- a free-standing (011) film of 8 cation layers cut from antipolar orthorhombic (Pbca) ZrO2, indexed on a 10.1 × 5.3 × 5.1 Å cell, with 3 H2O taken up on each face per 74 Å² cell: LDA on r2SCAN+rVV10 geometries (remark: not checked against measurements; sensitive to the arrangement of H) absolute vacuum-level difference between the two surfaces 0.03 eV
- adsorbate-free Al(111), surface Al atom (bonded to 8 Al, and to O of the adsorbate; 0.1 Å above the adsorbate-free surface's top heavy atom; one of 2 alike) beside reacted MoO2Cl2 (split into ClMo (on Al), 2 × O (on Al) and Cl (on Al)), coverage 0.91 per nm²: PBEsol ΔSCF on r2SCAN+rVV10 geometries (remark: its lab check passed, but had no case like this; other products may be lower) Fermi-referenced Al 2p3/2 XPS binding energy calibrated to a single measured peak 73.20 eV, Al 2p3/2 binding energy shift relative to the substrate peak 0.55 eV
- aqueous reaction Si(NHSiH3)2F-NHSiH3 + F⁻ + NH4⁺ (Si–N cleavage, silicon nitride cluster model), 3 further explicit waters, etchant at 1 mol/L, its parts already together, associative path: ωB97M-V/SMD//B3LYP-D4 (remark: this method missed its lab check; the change with temperature is unreliable; ωB97M-V's Si-N barriers are far below those from measured etch rates) Gibbs free energy of activation ΔG‡ at 80 °C for the greatest climb from the reactants or any previously reached minimum 53.9 kJ/mol, per-bond log10 TST rate (rate in s⁻¹) for 1 M preassociated etchant at T = 80 °C 4.9
- the reaction cyclo[CCH2CH2CH(O)CHCH2CH2CH]* → cyclo[CCH(O)CH2CH2CCHCH2CH2]* + H* on Rh(211): RPBE//rev-vdW-DF2 (remark: the top lies below the separated reactants or products) intrinsic activation energy of the surface step, from the adsorbed reactant 0.28 eV
- loss of one H atom from adsorbed CHOH to the surface, forming COH* and H*, on Al-terminated Al3Ti(110): RPBE//rev-vdW-DF2 intrinsic activation energy of the surface step, from the adsorbed reactant 0.49 eV
- amorphous InGaZnO4 (cooled at 270 K/ps), O atom (bonded to 3 In and 1 Ga at 1.87 to 2.53 Å), defect-free, quenched sample 2: r2SCAN with semicore states (remark: such values missed their lab check; a learned potential made the glass) ¹⁷O quadrupole coupling C_Q (eQV_zz/h) 3.08 MHz
- gas-phase reaction SiMe3(NEt2) + HF → SiMe2F(NEt2) + CH4: transition-state theory on CCSD(T)//PBE0-D3(BJ) (remark: not checked against measurements; the barrier from the reactants' complex may be much higher) lg(k′/s⁻¹) at 200 °C and 100 Pa coreactant partial pressure, pseudo-first-order -14.0, lg(k′/s⁻¹) at 300 °C and 100 Pa coreactant partial pressure, pseudo-first-order -11.2, lg(k′/s⁻¹) at 400 °C and 100 Pa coreactant partial pressure, pseudo-first-order -9.2
- wolfram (Pm-3n), H interstitial migration: r²SCAN (remark: this method missed its lab check on activation energies) migration energy for three-dimensional diffusion excluding zero-point energy 0.28 eV, 3D migration energy barrier E_m with zero-point correction 0.27 eV
- MoBr_ads + H_ads -> Mo_ads + HBr_ads on Mo5Si3(110) (Si-terminated): rev-vdW-DF2 (remark: this method missed its lab check; the saddle is mainly another motion than the bond's breaking) barrier height from the separately adsorbed reactants 2.58 eV
- a-InGaZnO (In:Ga:Zn = 1:3:2), Zn atom (with a share of the trapped electrons; neighbours O at 1.92, 2.04 and 2.10 Å; nearest metal In at 2.52 Å; 4.68 Å from the defect) at an O vacancy holding one H (charge -1; as H on metal; the missing O was bonded to 1 In, 1 Ga and 2 Zn; nearest metals Ga at 1.5 Å, Zn at 1.9 Å, Zn at 2.6 Å, In at 2.7 Å and Ga at 3.6 Å): LAK on r2SCAN geometries (remark: such values missed their lab check; a learned potential made the glass; it may ionize in a larger cell; metals trap two of the electrons, and in HSE06 such forms are almost never as stable as charge +1) C_Q(⁶⁷Zn) -22.0 MHz, asymmetry η_Q of the quadrupole coupling tensor 0.80
- Si(110)–SiO2 interface, Si atom (bonded to 4 Si at 2.36 to 2.52 Å; 3.5 Å from the defect's centre; 8.5 Å into the Si from the interface) at a Si vacancy (charge 0; 6.7 Å into the Si from the interface) in a stack: r2SCAN ΔSCF on HSE06 geometries (remark: atoms' shifts narrowly missed their lab check; one small model of the interface; the frozen core made Si's shifts 12% too large in test molecules) ΔE_B(Si 2p) referenced to the mean E_B inside the Si without the defect 0.14 eV
- freestanding (001)-oriented brookite (Pbca) TiO2 film 6 cation layers thick, indexed on a 9.2 × 5.4 × 5.1 Å cell, with 2 HF taken up on each face per 50 Å² cell: r2SCAN+rVV10 (remark: not checked against measurements) specific surface energy (mean of both faces, relative to the crystal and free HF at 0 K) 0.18 J/m², integral adsorption energy per HF, starting from the uncovered film (negative for exothermic uptake) -1.901 eV
- reaction cyclo[CH2CH2CH2CHCH2CH2CHCH]* → cod* + H* on Al/Ir-terminated IrAl(110), cod: 1,5-cyclooctadiene: r2SCAN+rVV10//rev-vdW-DF2 (remark: the same calculation in rev-vdW-DF2 missed its lab check; the barrier may be too low, as DFT didn't follow the whole path) intrinsic activation energy of the surface step, from the adsorbed reactant 0.52 eV
- amorphous SiO2 with 4.1 OH/nm², reaction O-H* + HfCl4 → O-HfCl3* + HCl at a full inhibitor layer of trimethoxy(phenyl)silane (bound by SiPh(OMe)3 + H* → SiC8H11O2* + CH4O; 2.1 per nm²), less one molecule per cell,, 1.45 nm² cell: ωB97M-V//r2SCAN+rVV10 (remark: not checked against measurements; one patch of a glass that a learned potential made; the reference layer relaxed to a lower form; the slab has a lower form) transition-state energy relative to the separated reactants -0.85 eV, E_TS − E_IS, with the adsorbed state as initial state (IS) 0.60 eV, ΔE_TS, inhibited minus uninhibited surface, each at its best site -0.13 eV, ΔE_rxn (separated reactants → adsorbed products) -1.19 eV, ΔE, separated reactants → separated products -0.77 eV
- the aqueous equilibrium [Cu(H2O)4]⁺ + C4H5NO4²⁻ ⇌ [Cu(C4H5NO4)(H2O)]⁻ + 3 H2O, ligand, in any protonation state: L-aspartate: PBE0-D3(BJ)/SMD//B3LYP-D4 with no outer waters (remark: the same calculation in ωB97M-V/SMD missed its lab check; the method's mean absolute error on like measurements is 8.8 log units) lg K for complex formation at 25 °C 13.6
- N2-for-S substitution in a suspended 2H-MoS2 monolayer: r2SCAN+rVV10 (remark: the same atoms are lower as another defect; such values missed their lab check) (+/0) defect level above the top of the valence band 0.11 eV, (+/0) defect level below the bottom of the conduction band 1.66 eV, ε(+1/0) − E_vac -6.05 eV, (0/-) defect level above the top of the valence band 1.84 eV, (0/-) defect level below the bottom of the conduction band -0.07 eV, ε(0/-1) − E_vac -4.32 eV
- titanium disilicide (Fddd), anti-site disordering, long-range order parameter 0.74, where 1 is ordered and 0 random: r2SCAN on PBEsol geometries N(E_F) 0.42 states/(eV atom), E − E_perfect per atom 0.209 eV per atom
- gas-phase reaction Sn(acac)2 → Sn(acac) + acac, acac: acetylacetonato: a collision-limit estimate on ωB97M-V//PBE0-D3(BJ) (remark: not checked against measurements) log10 of the upper-bound first-order rate constant (s⁻¹) in the high-pressure limit at 200 °C -17.9, log10 of the upper-bound first-order rate constant (s⁻¹) in the high-pressure limit at 300 °C -11.2, log10 of the upper-bound first-order rate constant (s⁻¹) in the high-pressure limit at 400 °C -6.4
- Ru(0001), with a full layer of H in fcc hollows, C atom (in C4H10AlO; bonded to H, O and 2 C) of reacted AlMe2(OiPr) (split into C4H10AlO (on Ru) and CH4 (with H from the slab, with no bond to the surface)), coverage 0.99 per nm²: PBEsol ΔSCF on r2SCAN+rVV10 geometries (remark: not checked against measurements; other products may be lower) core-level C 1s binding-energy shift (relative to C bonded to H, O and 2 C in gaseous AlMe2(OiPr), after adding the adsorbate-free surface's work function) -0.94 eV
- beryllium–antimony neutral-atom pair in isolation, lowest electronic state found, relative to the separate atoms: scalar-relativistic LDA (remark: not checked against measurements) interaction energy at a separation of 0.4 Å 828.4 eV, interaction energy at a separation of 0.45 Å 615.1 eV, interaction energy at a separation of 0.5 Å 467.9 eV, interaction energy at a separation of 0.6 Å 276.7 eV, interaction energy at a separation of 0.7 Å 165.7 eV, interaction energy at a separation of 0.8 Å 101.8 eV
- amorphous In-Zn mixed oxide with a molar In-to-Zn ratio of 5:1, O atom (of a hydroxyl; neighbours Zn at 2.03 Å (which has 5 O), In at 2.18 Å (6 O), In at 2.36 Å (6 O); H at 1.000 Å; 1.0 Å from the defect) at interstitial H (charge -1; as a hydroxyl; nearest metals Zn at 2.5 Å, In at 2.6 Å, In at 2.8 Å, In at 2.9 Å and In at 2.9 Å): r²SCAN (remark: such values missed their lab check; a learned potential made the glass; it may ionize in a larger cell; metals trap two of the electrons, and in HSE06 such forms are almost never as stable as charge +1; includes a lasting rearrangement of the glass) ¹⁷O quadrupole coupling C_Q (eQV_zz/h) -3.67 MHz, asymmetry η_Q of the quadrupole coupling tensor 0.66
- (111) surface of iridium with 25% of its fcc hollows occupied by oxygen in a 2×2 superstructure, Pt atom (in C9H15Pt; bonded to 8 C) of the adsorbed product of the step Pt(MeCp)Me3 → C9H15Pt* + H* (Pt(MeCp)Me3 dissociates at a C-H bond of the ring's methyl), coverage 0.98 per nm²: r2SCAN on r2SCAN+rVV10 geometries (remark: the product may have lower forms) ground-state Bader charge of Pt 0.49 e, Pt Bader charge (core-hole state, incl. hole charge) 0.45 e, Bader electron gain ΔN of the adsorbate in response to core ionization (overestimates the transferred charge) 0.80
- gaseous SnFCl2, name: dichlorofluorotin: ωB97X-D3(BJ) q_Hirshfeld(Sn) 0.60 e, q_Hirshfeld(F) -0.28 e, Hirshfeld charge per Cl atom -0.16 e, unpaired spin population on tin from Hirshfeld analysis 0.60, unpaired spin population on fluorine from Hirshfeld analysis 0.09, Hirshfeld spin population per Cl atom 0.15
- non-crystalline As2Se3, reaction As-As + H2O → As-OH + H-As of one molecule with one As-As bond, at one 2.48 Å bond picked as typical, with the attacked As bonded to 2 Se and 1 As, and the leaving As to 2 Se and 1 As at angles of 87° and 88° to the bond: PBE0-D3(BJ) on r2SCAN+rVV10 geometries (remark: barely checked against measurements; a learned potential made the glass; other bonds change too; probably about 0.2 eV too low, to judge by coupled cluster on molecules) transition-state energy relative to the gas-phase molecule and pristine glass 1.84 eV, activation energy E_a from the lowest-energy pre-reaction state at the bond 2.29 eV